GGA-PBEsol gives a (110)-oriented surface of NaCl-type ScP (5.6 Å thin film) a work function Φ of 4.27 eV.
GGA-PBE predicts that the (010) surface of GeSiO4 (Cmmm) (15.3 Å film) has a surface energy per unit area of 0.95 J/m².
GGA-PBE gives a (010)-oriented surface of ordered Ba₀.₅Sr₀.₅Mg (Cm, monoclinic) (6.1 Å thin film) a work function Φ of 2.71 eV.
GGA-PBEsol gives YNbO₄ (P2/c, monoclinic) a shortest nearest-neighbor distance of 1.858 angstrom.